Simulation summary

At the LAK on r2SCAN geometries level, an H atom (neighbours Zn at 1.71 Å (which has 3 O), Zn at 1.75 Å (3 O); nearest O at 2.94 and 3.08 Å) at an O vacancy holding one H (charge +1; as H on metal; the missing O was bonded to 4 Zn; nearest metals Zn at 1.8 Å, Zn at 2.0 Å, Zn at 2.5 Å, Zn at 3.0 Å and Ga at 3.0 Å) in Ga-Zn-O in the amorphous phase (Ga:Zn at. ratio 1:2) (remark: such values missed their lab check, which had only other elements; a learned potential made the glass) shows a ²H QCC (C_Q) of 0.060 MHz and a quadrupolar asymmetry parameter ηQ of 0.25.
At the LAK on r2SCAN geometries level, an H atom (neighbours Zn at 1.75 Å (which has 4 O), In at 1.95 Å (5 O); nearest O at 2.62 and 2.65 Å) at interstitial H (charge -1; as H on metal; nearest metals Zn at 1.8 Å, In at 1.9 Å, Ga at 2.6 Å, Zn at 2.7 Å and Ga at 3.4 Å) in amorphous InGaZnO4 of low density (5.53 g/cm³) (remark: such values missed their lab check, which had only other elements; a learned potential made the glass; usually not the lowest form at this charge) shows a ²H QCC (C_Q) of 0.062 MHz and a quadrupolar asymmetry parameter ηQ of 0.12.
At the r2SCAN level, an H atom (of a hydroxyl; nearest O at 1.002 and 1.57 Å; its O has Ga at 1.90 Å (which has 4 O), Ga at 1.90 Å (4 O)) at an O vacancy holding two H (charge +2; as one H on metal and a hydroxyl; the missing O was bonded to 1 In and 2 Ga; nearest metals In at 2.0 Å, Ga at 2.2 Å, Ga at 2.2 Å, Ga at 3.2 Å and In at 3.3 Å) in In-Ga-O in the amorphous phase (In:Ga at. ratio 1:1) (remark: such values missed their lab check, which had only other elements; a learned potential made the glass; the structure isn't a minimum in HSE06) shows a ²H QCC (C_Q) of 0.190 MHz and a quadrupolar asymmetry parameter ηQ of 0.07.
According to r2SCAN, an H atom (of a hydroxyl; nearest O at 0.967 and 2.31 Å; its O has In at 2.12 Å (which has 6 O), In at 2.31 Å (6 O)) at interstitial H (charge +1; as a hydroxyl; nearest metals In at 2.7 Å, Ga at 2.9 Å, In at 2.9 Å, Ga at 3.2 Å and Ga at 3.3 Å) in amorphous In-Ga-Zn oxide (In:Ga:Zn = 1:2:1) (remark: such values missed their lab check, which had only other elements; a learned potential made the glass; includes a lasting rearrangement of the glass) has a ²H QCC (C_Q) of 0.299 MHz and a quadrupolar asymmetry parameter ηQ of 0.02.
At the HSE06 on r2SCAN geometries level, an H atom (of a hydroxyl; nearest O at 0.979 and 1.69 Å; its O has Zn at 1.91 Å (which has 4 O), Zn at 2.00 Å (3 O)) at interstitial H (charge -1; as a hydroxyl; nearest metals Zn at 2.5 Å, Zn at 2.6 Å, In at 2.6 Å, In at 2.8 Å and Ga at 2.8 Å) in amorphous oxide with a metal composition of In:Ga:Zn = 2:1:1 (remark: such values missed their lab check, which had only other elements; a learned potential made the glass; metals trap two of the electrons, and in HSE06 such forms are almost never as stable as charge +1; includes a lasting rearrangement of the glass) shows a ²H QCC (C_Q) of 0.239 MHz and a quadrupolar asymmetry parameter ηQ of 0.08.
According to r2SCAN, an H atom (of a hydroxyl; nearest O at 0.979 and 1.86 Å; its O has Ga at 1.95 Å (which has 4 O), Zn at 2.02 Å (4 O), Zn at 2.25 Å (5 O)) at interstitial H (charge -1; as a hydroxyl; nearest metals Ga at 2.3 Å, Zn at 2.5 Å, Zn at 2.5 Å, Zn at 2.5 Å and Ga at 2.6 Å) in amorphous oxide with a metal composition of In:Ga:Zn = 4:2:3 (remark: such values missed their lab check, which had only other elements; a learned potential made the glass; it may ionize in a larger cell; metals trap two of the electrons, and in HSE06 such forms are almost never as stable as charge +1) has a ²H QCC (C_Q) of 0.251 MHz and a quadrupolar asymmetry parameter ηQ of 0.03.
According to HSE06 on r2SCAN geometries, an H atom (of a hydroxyl; nearest O at 0.976 and 2.44 Å; its O has Ga at 2.06 Å (which has 5 O), Zn at 2.07 Å (4 O), In at 2.36 Å (5 O); H at 1.70 Å) at an O vacancy holding two H (charge +2; as one H on metal and a hydroxyl; the missing O was bonded to 1 In, 1 Ga and 1 Zn; nearest metals Ga at 2.1 Å, Zn at 2.5 Å, In at 2.7 Å, Zn at 3.3 Å and Ga at 3.5 Å) in amorphous oxide with a metal composition of In:Ga:Zn = 1:3:6 (remark: such values missed their lab check, which had only other elements; a learned potential made the glass) has a ²H QCC (C_Q) of 0.270 MHz and a quadrupolar asymmetry parameter ηQ of 0.04.
According to r2SCAN, an H atom (neighbours Ga at 1.73 Å (which has 4 O), Ga at 1.83 Å (4 O); nearest O at 2.50 and 2.53 Å) at an O vacancy holding two H (charge +2; as one H on metal and a hydroxyl; the missing O was bonded to 3 Ga; nearest metals Ga at 1.6 Å, Ga at 2.0 Å, Ga at 2.3 Å, Zn at 3.1 Å and Ga at 3.2 Å) in Ga-Zn-O in the amorphous phase (Ga:Zn at. ratio 2:1) (remark: such values missed their lab check, which had only other elements; a learned potential made the glass) has a ²H QCC (C_Q) of 0.057 MHz and a quadrupolar asymmetry parameter ηQ of 0.28.
According to r2SCAN, an H atom (of a hydroxyl; nearest O at 0.990 and 1.69 Å; its O has Ga at 1.97 Å (which has 5 O), Ga at 1.99 Å (5 O), Zn at 2.37 Å (5 O)) at interstitial H (charge +1; as a hydroxyl; nearest metals Ga at 2.3 Å, Ga at 2.5 Å, Ga at 2.5 Å, In at 2.6 Å and Zn at 3.0 Å) in amorphous oxide with a metal composition of In:Ga:Zn = 2:2:1 (remark: such values missed their lab check, which had only other elements; a learned potential made the glass) has a ²H QCC (C_Q) of 0.212 MHz and a quadrupolar asymmetry parameter ηQ of 0.03.
According to HSE06 on r2SCAN geometries, an H atom (neighbours Zn at 1.78 Å (which has 4 O), In at 1.79 Å (4 O); nearest O at 2.44 and 2.59 Å) at an O vacancy holding two H (charge 0; as two H on metals; the missing O was bonded to 2 In and 2 Zn; nearest metals Zn at 1.9 Å, In at 2.2 Å, Zn at 2.5 Å, In at 2.5 Å and Zn at 3.0 Å) in amorphous In-Ga-Zn oxide (In:Ga:Zn = 3:1:1) (remark: such values missed their lab check, which had only other elements; a learned potential made the glass) has a ²H QCC (C_Q) of 0.060 MHz and a quadrupolar asymmetry parameter ηQ of 0.45.
At the LAK on r2SCAN geometries level, an H atom (neighbours In at 1.82 Å (which has 5 O), In at 1.91 Å (6 O); nearest O at 2.29 and 2.37 Å) at interstitial H (charge -1; as H on metal; nearest metals In at 1.8 Å, In at 1.9 Å, Ga at 2.8 Å, Ga at 3.0 Å and Ga at 3.7 Å) in In-Ga-O in the amorphous phase (In:Ga at. ratio 3:1) (remark: such values missed their lab check, which had only other elements; a learned potential made the glass; usually not the lowest form at this charge) shows a ²H QCC (C_Q) of 0.061 MHz and a quadrupolar asymmetry parameter ηQ of 0.39.
At the HSE06 on r2SCAN geometries level, an H atom (of a hydroxyl; nearest O at 1.006 and 1.57 Å; its O has Ga at 1.84 Å (which has 4 O), Ga at 1.87 Å (5 O)) at interstitial H (charge +1; as a hydroxyl; nearest metals Ga at 2.3 Å, Ga at 2.4 Å, Ga at 2.4 Å, Ga at 2.8 Å and Ga at 3.0 Å) in amorphous Ga2O3 (remark: such values missed their lab check, which had only other elements; a learned potential made the glass) shows a ²H QCC (C_Q) of 0.178 MHz and a quadrupolar asymmetry parameter ηQ of 0.11.
At the r2SCAN level, an H atom (of a hydroxyl; nearest O at 1.023 and 1.48 Å; its O has Zn at 2.04 Å (which has 4 O), In at 2.15 Å (6 O), In at 2.18 Å (6 O)) at interstitial H (charge -1; as a hydroxyl; nearest metals In at 2.4 Å, Zn at 2.6 Å, In at 2.8 Å, In at 2.8 Å and In at 3.1 Å) in amorphous oxide with a metal composition of In:Ga:Zn = 4:1:1 (remark: such values missed their lab check, which had only other elements; a learned potential made the glass; metals trap two of the electrons, and in HSE06 such forms are almost never as stable as charge +1; includes a lasting rearrangement of the glass) shows a ²H QCC (C_Q) of 0.151 MHz and a quadrupolar asymmetry parameter ηQ of 0.05.
At the LAK on r2SCAN geometries level, an H atom (neighbours Zn at 1.61 Å (which has 3 O), Zn at 1.86 Å (4 O), Zn at 2.12 Å (4 O); nearest O at 2.37 and 2.40 Å) at interstitial H (charge -1; as H on metal; nearest metals Zn at 1.6 Å, Zn at 1.9 Å, Zn at 2.1 Å, Zn at 2.3 Å and Zn at 3.0 Å) in amorphous oxide with a metal composition of In:Ga:Zn = 2:1:3 (remark: such values missed their lab check, which had only other elements; a learned potential made the glass; usually not the lowest form at this charge) shows a ²H QCC (C_Q) of 0.051 MHz and a quadrupolar asymmetry parameter ηQ of 0.45.
According to LAK on r2SCAN geometries, an H atom (neighbours In at 1.71 Å (which has 3 O), In at 2.25 Å (5 O), In at 2.45 Å (5 O); nearest O at 2.37 and 2.60 Å) at an O vacancy holding one H (charge +1; as H on metal; the missing O was bonded to 4 In; nearest metals In at 1.9 Å, In at 2.3 Å, In at 2.3 Å, In at 2.4 Å and In at 3.8 Å) in amorphous oxide with a metal composition of In:Ga:Zn = 5:1:6 (remark: such values missed their lab check, which had only other elements; a learned potential made the glass) has a ²H QCC (C_Q) of 0.066 MHz and a quadrupolar asymmetry parameter ηQ of 0.16.